DFT results

At the r2SCAN with HSE06's shift level, a-As50Sb20Se30 (remark: a learned potential made the glass) shows a refractive index at 1550 nm of 3.857. At the r2SCAN with HSE06's shift level, a-Se65As27Si8 (remark: a learned potential made the glass) shows a refractive index at 1550 nm of 2.618. At the r2SCAN with HSE06's shift level, a-Sb50S30Ga13Ge7 (remark: a learned potential made the glass) shows a refractive index at 1550 nm of 4.694. According to r2SCAN with HSE06's shift, a-Te89Ge11 (remark: a learned potential made the glass) has a refractive index at 1550 nm of 4.910. According to r2SCAN with HSE06's shift, a-Se50Sb22Ge15Te13 (remark: a learned potential made the glass) has a refractive index at 1550 nm of 3.102. According to r2SCAN with HSE06's shift, a-S30Te26Ge23Sb21 (remark: a learned potential made the glass) has a refractive index at 1550 nm of 3.761. According to r2SCAN with HSE06's shift, a-Te50S34As16 (remark: a learned potential made the glass) has a refractive index at 1550 nm of 4.043. According to r2SCAN with HSE06's shift, a-Te54S39As7 (remark: a learned potential made the glass) has a refractive index at 1550 nm of 3.985.